crystal; space group; method; remark; result
orthorhombic Al₃B₃N₄Sb₂; Amm2; r2SCAN+D3(BJ); doubtful; electronic density of states near the Fermi level (within about 0.4 eV) 0.204 states/eV per atom
Pd2AuBi; Fm-3m; LDA; -; volume per atom 17.3 Å3/atom